DFT results

crystal	space group	system	experiment	functional	remark	computed band gap [eV]
MgCuP	P6_3mc	-	-	DFT-HSE06	-	1.00
Pd5Al2	C2/c	-	-	DFT-HSE06	-	0.00
TiNiSb(110) surface	F-43m	12.5 Å thin film	-	DFT-r2SCAN	-	0.00
YIr2P2	-	(100)-oriented slab, slab thickness of about 8 Å, indexed in the ordered cell, Ir atoms nearest the surface replaced with Rh	-	HISS	-	0.00
Sc3S2	R-3m	-	-	DFT-HSE06	-	0.00
ScPt3Al2	P63/mmc	(10-10) surface, 7.4 Å film	-	DFT-HSE06	-	0.00
Mg3Ir2Ag	-	(110) film, about 11 Å thick (on the ordered crystal's own axes)	-	HISS	-	0.00
VPd3	-	(111)-oriented slab, with a thickness of about 11 Å	-	DFT-HSE06	-	0.00
BaAg2In2	P4/nmm	-	-	vdW-DF3-opt1	-	0.00
InAlPSb(001) surface	P2_1/m	9.7 Å thin film	-	DFT-HSE06	-	0.00
CsMnInCl6(11-20) surface	P312	13.1 Å thin film	-	DFT-HSE06	-	4.04
Ti6IrCo(100) surface	I4/mmm	8.5 Å thin film	-	DFT-r2SCAN	doubtful	0.00
PbBiAsO6	P312	-	-	MS-PBEl	-	0.97
Cu2Sb2O2SSe	P4mm	-	-	DFT-HSE06	-	0.85
TaPt	P4/mmm	(110) surface, 13.8 Å film	bulk TaPt (phase not stated): band gap = 0 eV (a metal, no gap)	DFT-HSE06	-	0.00
LiO3	Imm2	(100) surface, 8.2 Å film	-	DFT-HSE06	-	0.00